Calculated properties

When Sn2MoS6 [C2/m] is calculated with rev-vdW-DF2, the average volume per atom is 21.5 Å³ per atom.